First-principles data

Q: What does r2SCAN, with the LDA for the positron give for silver palladium fluoride (Ag7PdF4) [P-3m1, trigonal]?
A: The positron lifetime in the perfect crystal is 134 ps.

Q: What does DFT (r2SCAN) give for a (001) slab of WSi2P4 [P21/m, monoclinic]?
A: The surface energy is 0.04 J/m2.

Task: estimate the r2SCAN+rVV10 result for LiZnScO3 [Pnma].
Answer: volume 9.8 Å³/atom

Q: What does hybrid DFT (HSE06) give for BaTiTeO6 [Pnma, orthorhombic]?
A: The computed band gap is 3.46 eV.